Co2KF7 [C2/m] by r²SCAN+U → calculated direct gap Eg^dir 2.67 eV
ScNiLa2O6 [P2_1/c] by r²SCAN+U → formation energy per atom -3.16 eV/atom
ZnTiN2 [I41/amd] by DFT-r2SCAN → net magnetic moment μ 0.00 μB per atom
Zn4CsAs3 [P4/mmm] by r²SCAN+rVV10 → density 5.65 g cm⁻³, ΔE vs. competing phases -42 meV per atom, cohesive energy per atom 2.49 eV/atom